formula & case & theory & remark & log10(R_Cu(111)/R_SiOCH) for uptake at 150 °C & log10(R_Cu(111)/R_SiOCH) for uptake at 250 °C & log10(R_Cu(111)/R_SiOCH) for uptake at 350 °C \\
\hline
bare Cu(111) versus methylated amorphous SiO2 (a model of SiOCH), with 2.8 Si-CH3 and 1.4 OH per nm² & initial uptake of tris(dimethylamino)silane with no inhibitor, precursor at 10 Pa & transition-state theory on r2SCAN+rVV10 (no better than guessing on published processes) & this method missed its lab check on sticking probabilities; first steps on ideal surfaces, not a film's selectivity; one patch of a glass that a learned potential made; the slab may have a lower form; this approach missed its lab check on selectivity; uptake on Cu(111) may be too high; uptake on SiOCH may be too high & 4.8 & 5.2 & 5.5 \\